{"compound": "SnKF3", "space_group": "R3c, rhombohedral", "method": "r2SCAN, of the electrons alone, at long wavelengths", "optical refractive index": 1.572, "birefringence Δn": 0.012}
{"compound": "NbLiS2", "space_group": "R3m, rhombohedral", "method": "r2SCAN, of the electrons alone", "optical refractive index": 3.395}
{"compound": "Ruddlesden-Popper ZrBa2O4", "method": "r2SCAN, of the electrons alone, at long wavelengths", "optical refractive index": 2.038, "birefringence Δn": 0.032}
{"compound": "Y2GeO5", "space_group": "C2/c, monoclinic", "experiment": "Y2GeO5 (phase not stated): refractive index 1.848", "method": "r2SCAN, of the electrons alone, at long wavelengths", "optical refractive index": 1.860, "birefringence Δn": 0.023}
{"compound": "LiF", "space_group": "Fm-3m", "experiment": "refractive index 1.4 (at 1000 nm)", "method": "r2SCAN, of the electrons alone, at long wavelengths", "optical refractive index": 1.412, "birefringence Δn": 0.000}
{"compound": "Ti2AgNdO6", "space_group": "R32, rhombohedral", "method": "r2SCAN, of the electrons alone, at long wavelengths", "optical refractive index": 2.571, "birefringence Δn": 0.044}
{"compound": "CaZnS4C4N4", "space_group": "C2, monoclinic", "method": "r2SCAN, of the electrons alone, at long wavelengths", "optical refractive index": 1.787, "birefringence Δn": 0.345}
{"compound": "Li3H2F", "space_group": "Cmcm", "method": "r2SCAN, of the electrons alone, at long wavelengths", "optical refractive index": 1.632, "birefringence Δn": 0.115}
{"compound": "Ta2Hg2O7", "space_group": "Imma, orthorhombic", "method": "r2SCAN, of the electrons alone, at long wavelengths", "optical refractive index": 2.476, "birefringence Δn": 0.097}
{"compound": "BaGeF6", "space_group": "R-3m, rhombohedral", "method": "r2SCAN, of the electrons alone, at long wavelengths", "optical refractive index": 1.500, "birefringence Δn": 0.026}
{"compound": "Ta9O25P", "space_group": "P4/n, tetragonal", "method": "r2SCAN, of the electrons alone, at long wavelengths", "optical refractive index": 2.114, "birefringence Δn": 0.031}
{"compound": "ordered Na0.625Li0.375NbO3", "space_group": "R3, rhombohedral", "method": "r2SCAN, of the electrons alone, at long wavelengths", "optical refractive index": 2.182}
{"compound": "Na2TlAgF6", "space_group": "R3", "method": "r2SCAN, of the electrons alone, at long wavelengths", "optical refractive index": 1.619, "birefringence Δn": 0.008}
{"compound": "Sr2GeO4", "space_group": "Pna21, orthorhombic", "method": "r2SCAN, of the electrons alone, at long wavelengths", "optical refractive index": 1.792, "birefringence Δn": 0.025}
{"compound": "V3LuSm2O12", "space_group": "I41/a, tetragonal", "method": "r2SCAN, of the electrons alone, at long wavelengths", "optical refractive index": 2.156, "birefringence Δn": 0.095}
{"compound": "CaTl2S2", "space_group": "P-3m1, trigonal", "method": "r2SCAN, of the electrons alone, at long wavelengths", "optical refractive index": 2.516, "birefringence Δn": 0.072}
{"compound": "VNaK2O4", "space_group": "P21/m, monoclinic", "method": "r2SCAN, of the electrons alone, at long wavelengths", "optical refractive index": 1.638, "birefringence Δn": 0.007}
{"compound": "Zn2(SeO3)Cl2", "space_group": "Pccn", "experiment": "refractive index 1.726 (sophiite, at 589 nm, middle principal value)", "method": "r2SCAN, of the electrons alone, at long wavelengths", "optical refractive index": 1.779, "birefringence Δn": 0.022}
{"compound": "LiBiS2", "space_group": "Fd-3m", "method": "r2SCAN, of the electrons alone, at long wavelengths", "optical refractive index": 2.923, "birefringence Δn": 0.000}
{"compound": "MoW2Cs6O12", "space_group": "Fddd, orthorhombic", "method": "r2SCAN, of the electrons alone, at long wavelengths", "optical refractive index": 1.594, "birefringence Δn": 0.031}
{"compound": "CsBi(SO4)2", "space_group": "P-3", "method": "r2SCAN, of the electrons alone", "optical refractive index": 1.683, "birefringence Δn": 0.028}
{"compound": "ScRa2AsO6", "space_group": "Fm-3m, cubic", "method": "r2SCAN, of the electrons alone, at long wavelengths", "optical refractive index": 2.139, "birefringence Δn": 0.000}
{"compound": "PbRa2F6", "space_group": "Fmm2, orthorhombic", "method": "r2SCAN, of the electrons alone, at long wavelengths", "optical refractive index": 1.586, "birefringence Δn": 0.011}
{"compound": "sodalite-type ZnO", "experiment": "ZnO (P63mc): refractive index 2.029 (at 589 nm); ZnO (zincite, P63mc): size of the birefringence 0.016 (at 589 nm, uniaxial positive)", "method": "r2SCAN, of the electrons alone, at long wavelengths", "optical refractive index": 1.915, "birefringence Δn": 0.000}